Computed values

BiAu3Ca2 (space group P6/mmm, No. 191); TM (remark: doubtful); DOS within ~0.4 eV of EF: 0.369 states/eV per atom
VMgO3 (space group Cmcm, No. 63), Mo(Mg), 16.7% Mo substitution; DD-r2SCANH (remark: doubtful); calculated largest Eg near the Fermi energy: 2.045 eV
TiNaCsO3 (space group Cmcm, No. 63), Ga(Ti), substituted fraction x = 1/8; DFT-PBEsol; net magnetic moment of the simulation cell (spin only): 1 μB; maximum local spin moment: 0.350 μB
Rh3Ta (0001) (space group P63/mmc, No. 194), 13.3 Å thick film; DFT-HSE06 (remark: doubtful: it includes the strain energy of another functional's geometry); surface formation energy: 2.70 J m⁻²